ordered Sc$_3$Si$_{0.5}$Ge$_{0.5}$C (space group Fm$\bar{3}$m), (001) in-plane biaxial strain of +1.6%, no out-of-plane cell relaxation by PBEsol → min. optical phonon freq. at Γ (imag. as negative) 81.46 cm^-1
ordered Sn$_{0.5}$Ge$_{1.5}$O$_3$ (space group R3), pressurized to 0.5 GPa by HSE06 → calculated energy band gap 3.87 eV
Rb4ClBr3 (space group Pm-3m), +2.4% uniaxial strain along [110] by PBEsol+D3(BJ) (remark: without LO-TO splitting) → top zone-centre optical mode 114 cm^-1
Ba$_2$Br$_6$KTl (space group R3) by r²SCAN (remark: without LO-TO splitting) → top zone-centre optical mode 130 cm^-1
PSr$_2$ (space group Pnnm) by HSE06 → mean density of states in a window of roughly ±0.2 eV centred on E$_F$ 0.721 states/eV per atom
Cd$_3$SSe$_2$ (space group Cmc2$_1$), with the lattice vectors of Hg$_3$SSe$_2$ by HISS → calculated energy band gap 2.16 eV
PoGa2S4 (space group I4/m) by optB88-vdW → formation energy -0.73 eV atom⁻¹
AlGa$_2$Sb$_3$ (space group F222) by optB88-vdW → mean density of states in a window of roughly ±0.4 eV centred on E$_F$ 0.407 states/eV per atom
Ca$_2$Cd$_3$Se$_6$Sr (space group C2) by MS-B86bl → reciprocal of the direction-averaged inverse hole effective mass 0.570 m_0
AlB2-type ScZn$_2$, -2% equibiaxial strain in (0001) by rSCAN → mean density of states in a window of roughly ±0.2 eV centred on E$_F$ 0.549 states/eV per atom, Fermi velocity averaged over the Fermi surface 5.521 10⁵ m/s
Mo$_3$SeTe$_5$ (space group R3) by r2SCAN+rVV10 → bulk elastic modulus 38 GPa
Co$_2$MoTi$_3$ (space group Fmm2) by PET-OMat-S (machine-learned potential) → Voigt–Reuss–Hill shear modulus 38.89 GPa, Hill Young's modulus E$_H$ 108.2 GPa, ν (Hill average) 0.391, longitudinal wave velocity of the polycrystalline aggregate 5.617 km s⁻¹, isotropic aggregate V$_S$ 2.374 km s⁻¹, Debye temperature from elastic constants 329.0 K
AlNi$_2$ (space group Fd$\bar{3}$m), with the lattice vectors of Ni$_2$In by r²SCAN → min. optical phonon freq. at Γ (imag. as negative) -54.70 cm^-1
InSn$_2$ (space group I4/mmm) by PBEsol (remark: doubtful: it relaxed to a cell whose proportions differ from the given one's by over 8%) → mean atomic volume 26.4 Å³ per atom
Ta3Fe (space group P4/mmm) by EAM (force field) (remark: doubtful: it relaxed to a cell whose proportions differ from the given one's by over 8%) → mean atomic volume 15.9 Å³ per atom
F$_6$Li$_2$MoNa (space group R$\bar{3}$), under uniaxial strain of -3% in the [0001] direction by LDA → largest single-site spin moment (m$_{max}$) 2.474 μ_B
tetragonal CaCl$_2$ by WC → formation energy -2.46 eV atom⁻¹; vs expt.: CaCl2 (Pnnm): formation enthalpy -795.8 kJ/mol
ordered Sr$_{0.5}$Ca$_{0.5}$O (space group R$\bar{3}$m) by r²SCAN → electron effective mass m* 0.54 m_0
Ca$_2$In$_4$OS$_7$ (space group R3m) by r2SCAN+D3(BJ)-ATM (remark: doubtful) → reciprocal of the direction-averaged inverse hole effective mass 0.904 m_0
BiCoS (space group Pmn2$_1$), +1.5% equibiaxial strain in (010) by HSE06 → strain energy 5.239 meV/atom, average of the two in-plane principal stresses (tension taken as positive) 3.014 GPa
BIn$_3$P$_4$ (space group P$\bar{4}$m2) by PBEsol+D3 → calculated smallest valence-to-conduction band gap at the same k-point 0.318 eV
Cd$_2$F$_6$Mg (space group P$\bar{3}$1m) by rev-vdW-DF2 → reciprocal of the direction-averaged inverse hole effective mass 1.835 m_0
AgBr$_4$CoCu (space group I$\bar{4}$) by LDA → largest single-site spin moment (m$_{max}$) 2.380 μ_B
Be4MgSe4Te (space group Imm2) by mBEEF → formation energy -0.84 eV atom⁻¹